Calculated properties

When BaCuAlGe2 (space group I-4m2, tetragonal) is calculated with r2SCAN meta-GGA, the lightness (L*) is 76, the CIELAB a* (+ red, − green) is 0.00, the b* value is -1 and the metric chroma C*_ab is 2.